Computed values

Task: estimate the r2SCAN result for CaIr3Sn2 (P6/mmm).
Answer: absorption of a small sphere in water (400 to 700 nm) 23 μm²/μm³ and absorption of a small sphere in water (700 to 1350 nm) 4.8 μm²/μm³

Task: estimate the r2SCAN result for the calcium yttrium copper silicide CaYCu4Si4 (P4/mmm).
Answer: wavelength (dip in reflectance) 400 nm and reflectance (dip in reflectance) 42 %

Q: What does r2SCAN give for Ni2AuIn (P4/mmm)?
A: The plasma frequency is 3.61 eV, the rms Fermi velocity is 5.52 ×10⁵ m/s, the resistivity times mean free path is 21.8 ×10⁻¹⁶ Ω m², the lowest plasma frequency is 3.24 eV, the highest plasma frequency is 4.27 eV and the resistivity times mean free path along best axis is 17.1 ×10⁻¹⁶ Ω m².

Task: estimate the r2SCAN+rVV10 result for LiSrIn2Br5 (Cmc21).
Answer: electrons per atom (filled shells, In 5s) 1.9, band centre from the valence band top (filled shells, In 5s) -2.70 eV, electrons per atom (filled shells, In 5p) 0.8, electrons per atom (filled shells, Br 4p) 5.6 and band centre from the valence band top (filled shells, Br 4p) -2.78 eV

Q: What does HSE06 give for the barium calcium telluride BaCaTe2 (I41/amd)?
A: The calculated band gap is 2.3 eV.

Q: What does r2SCAN give for intermetallic La3Y2Ir2 (C2/m)?
A: The plasma frequency is 2.81 eV, the rms Fermi velocity is 3.22 ×10⁵ m/s, the resistivity times mean free path is 21.6 ×10⁻¹⁶ Ω m², the lowest plasma frequency is 2.35 eV, the highest plasma frequency is 3.24 eV and the resistivity times mean free path along best axis is 16.2 ×10⁻¹⁶ Ω m².

Q: What does r2SCAN+rVV10 give for C3H8AgN5S3 (C2/c)?
A: The field gradient Vzz (Ag) is -12.3 ×10²¹ V/m² and the field gradient's asymmetry (Ag) is 0.96.

Task: estimate the r2SCAN result for Mg8Zn2Ga (C2/m).
Answer: interband ε2 (3 eV) 6.7 and interband ε2 (5 eV) 1.2